First-principles data

## Sn$_{5}$Ga$_{3}$Ba$_{2}$ (C222, orthorhombic), substitutional Sb impurity at the Sn site (site 1 of 4), 1/15 substitution
r2SCAN results
electronic DOS in a window of about ±0.4 eV centered on the Fermi energy: 0.379 states/eV per atom

## TiCuAl5 (R3m), Mn substituting for Ti, 1 in 4
PBEsol results
electronic DOS in a window of about ±0.4 eV centered on the Fermi energy: 0.577 states/eV per atom
spin polarization ratio near the Fermi energy: -4.96 %
net μ$_{spin}$ per cell: 0.829 μB
maximum atom-resolved spin moment: 2.201 μB

## Ni$_{3}$VZr$_{2}$ (R$\bar{3}$m, rhombohedral)
LDA results
electronic DOS in a window of about ±0.4 eV centered on the Fermi energy: 1.256 states/eV per atom

## Ti3ZnCN (P-3m1), neutral N vacancy, 48-atom cell
PBEsol results
electronic DOS in a window of about ±0.4 eV centered on the Fermi energy: 0.522 states/eV per atom

## NbTaY$_{2}$Si$_{2}$ (P$\bar{4}$m2, tetragonal), neutral interstitial Nb, cell size N$_{atoms}$ = 24
r2SCAN results
electronic DOS in a window of about ±0.4 eV centered on the Fermi energy: 0.697 states/eV per atom

## AlTa$_{3}$ (Pm$\bar{3}$n, cubic), substitutional Nb impurity at the Ta site, 1/24 substitution
SCAN+rVV10 results
electronic DOS in a window of about ±0.4 eV centered on the Fermi energy: 1.136 states/eV per atom

## Cu3Au-type Pt$_{3}$Ti, substitutional Co impurity at the Pt site, 1/24 substitution
HSE06 results
electronic DOS in a window of about ±0.4 eV centered on the Fermi energy: 0.269 states/eV per atom

## A15 PdTi$_{3}$
HSEsol results
electronic DOS in a window of about ±0.4 eV centered on the Fermi energy: 0.853 states/eV per atom

## Ti$_{2}$CPb (C2/m, monoclinic)
PBEsol results
electronic DOS in a window of about ±0.4 eV centered on the Fermi energy: 0.606 states/eV per atom
G$_{Hill}$: 60.71 GPa
polycrystalline Young's modulus (Hill): 157.0 GPa
Poisson's ratio (Voigt–Reuss–Hill average): 0.293
v$_{L}$ (polycrystal): 4.934 km/s
polycrystalline shear wave velocity: 2.671 km/s

## fcc Cu, substitutional Co, dopant: Co, 6.25%
r2SCAN results
remark: doubtful: the k-mesh, or the interpolation on it, may be too coarse
electronic DOS in a window of about ±0.4 eV centered on the Fermi energy: 0.318 states/eV per atom

## Ca2RhPt3 (R-3m), neutral Pt vacancy, 24-atom cell
r2SCAN+D3(BJ)-ATM results
electronic DOS in a window of about ±0.4 eV centered on the Fermi energy: 0.480 states/eV per atom

## InNbMg$_{2}$ (P4/mmm, tetragonal), neutral antisite Mg on the In sublattice, cell size N$_{atoms}$ = 32
r2SCAN+SOC results
electronic DOS in a window of about ±0.4 eV centered on the Fermi energy: 0.382 states/eV per atom